With DFT-r2SCAN, we obtain for GdLuO3 (space group Pnma) a modulus of rigidity (G) of 74.0 GPa, an E-modulus of 192 GPa, a Poisson's ratio of 0.30, a crystal density of 9.19 g cm⁻³, a bulk modulus of 157 GPa and a universal elastic anisotropy index of 0.22.